We ran DFT-LDA on rhombohedral LaNi₂Si in R3̄m and found that its density of states within about 0.2 eV of the Fermi level is 0.719 states/eV per atom and its mean Fermi velocity is 4.204 10⁵ m/s.

We ran PBEsol+SOC on a (001) film of MoGe2 (about 12 Å thick, with Al for the outermost Ge) and found that its work function is 3.55 eV.

We ran SevenNet-0 (machine-learned potential) on the (001) face of theta-Al₂O₃ (slab thickness = 5.5 Å) and found that its surface energy is 0.88 J/m2. As measured, Al2O3 (phase not stated) has a mean surface energy of 0.9 J/m².

When Te incorporated on the Cl sublattice (Te(Cl)) in matlockite-type ClFSr in P4/nmm (on 1 of 8 sublattice sites) is calculated with DFT (PBEsol), the net spin moment of the cell is 1 μB and the largest spin moment on one atom is 0.324 μB.

We ran optB88-vdW on an ultrathin sheet of monoclinic HfSe₄W in Cm (2-layer-thick film) and found that its density of states within about 0.2 eV of the Fermi level is 0.586 states/eV per atom.

We ran DFT-LDA on GaAl2P3 in Imm2 and found that its energy of formation is -0.53 eV/atom.

We ran DFT (PBE) on rock-salt CTa in Fm3̄m and found that its density of states within about 0.2 eV of the Fermi level is 0.320 states/eV per atom and its mean Fermi velocity is 9.474 10⁵ m/s.

When a neutral vacancy on the Ir sublattice (V(Ir)) in tetragonal IrLaSi₃ in I4mm (25-atom cell, μi = μi(pure element)) is calculated with DFT (r2SCAN), the defect formation energy is 3.99 eV.